PdTl2I4Br2 [Pc], gap: HSE06, wavelength: 589, thickness: 500
functional: r2SCAN+rVV10
calculated Kane energy E_P of the lowest direct interband transition: 0.40 eV

IrAg2LiF6 [R-3]
functional: DFT (r2SCAN)
calculated bandgap energy: 1.63 eV

TcCrNaO4 [Cm]
functional: r2SCAN+U
formation energy: -2.03 eV/atom

Al3PSe3 [C2221]
functional: DFT (r2SCAN)
density ρ: 3.50 g/cm³
energy relative to competing phases: 5 meV atom⁻¹
cohesive energy (E_coh): 4.03 eV/atom

BaCdO2 [R-3m]
functional: r2SCANh
calculated bandgap energy: 2.94 eV

VMnCoAl [P42/mmc]
functional: DFT (PBE)
formation energy: -0.38 eV/atom

ThGeF8 [Cm]
functional: r2SCAN+rVV10
density ρ: 5.09 g/cm³
cohesive energy (E_coh): 5.25 eV/atom

Tl5La3 [Cmcm]
functional: DFT (PBE)
net magnetic moment μ: 0.00 μB/atom

MgCu4Sn [F-43m]
functional: DFT (r2SCAN)
rigidity modulus: 65 GPa
E: 164 GPa

Rb2PaWO6 [I4/mmm]
functional: r2SCAN+U
rigidity modulus: 84 GPa
E: 212 GPa

TlSnCl2F [Imm2]
functional: r2SCAN+rVV10
net magnetic moment μ: 0.00 μB/atom

VSiP [P4/nmm]
functional: DFT (r2SCAN)
net magnetic moment μ: 0.00 μB/atom

TiNb3S6 [P6322]
functional: DFT (PBE)
density ρ: 4.74 g/cm³
energy relative to competing phases: -18 meV atom⁻¹
cohesive energy (E_coh): 5.74 eV/atom
density of states at the Fermi level: 0.51 per eV per atom

SnLiN [R3m]
functional: DFT (r2SCAN)
calculated E_g (direct): 1.95 eV

NaLi3S2O8 [P-1]
functional: hybrid DFT (HSE06)
formation energy: -1.93 eV/atom

Cd7AgPt2 [R-3m]
functional: DFT (r2SCAN)
average volume per atom: 24.1 A^3/atom

gold(III) fluoride (AuF3) [P6_122]
functional: r2SCAN+rVV10
calculated bandgap energy: 2.05 eV

Ni2Tl7F11 [I4/mmm]
functional: r2SCAN+U
formation energy: -2.02 eV/atom

Ga3Fe6As [P-6m2]
functional: DFT (r2SCAN)
average volume per atom: 14.1 A^3/atom

Tl5S2Br [P3m1]
functional: r2SCAN+rVV10
average volume per atom: 31.2 A^3/atom

InMgKAs2 [P3m1]
functional: HSEsol
formation energy: -0.63 eV/atom

Y4As2Te3 [R-3m]
functional: r2SCAN+rVV10
calculated bandgap energy: 0.43 eV

Li2Cr2Si2O11 [P1], compare: mixture
functional: DFT (PBE)
equilibrium volume V_0 (GGA-PBE): 14.68 A^3/atom
ΔE_f (PBE): -2.217 eV/atom

Ti2BaOTe2 [P4/mmm], double counting: fixed, kelvin: 600
functional: PBEsol+DMFT at 600 K with a fixed double counting
spectral weight on magnetic ions normalised to the total at the poorer edge of the DMFT energy gap, assigned 0 if there is no gap or a broad band sets it: 0.0 %